Computed values

AlN, Al-site Ta (TaAl), charge -1, spin 3/2, about Cs symmetry, nucleus: Al with 4 N at 1.82 to 1.90 Å, 3.21 Å from the atom with the most spin, mean of 2 alike by HSE (remark: sensitive to the k-mesh; the isotropic part lacks core polarization) -> principal ²⁷Al hyperfine value (smallest in size) 19.0 MHz, principal ²⁷Al hyperfine value (middle in size) 19.4 MHz, principal ²⁷Al hyperfine value (largest in size) 22.2 MHz
alpha-Al₂O₃ (space group R-3c), Hf–vacancy complex (HfAl–VO), charge 0, spin 1/2, about C1 symmetry, nucleus: Al with 5 O at 1.81 to 2.02 Å, 2.69 Å from the atom with the most spin by HSE (remark: the isotropic part lacks core polarization) -> principal ²⁷Al hyperfine value (smallest in size) 178 MHz, principal ²⁷Al hyperfine value (middle in size) 178 MHz, principal ²⁷Al hyperfine value (largest in size) 223 MHz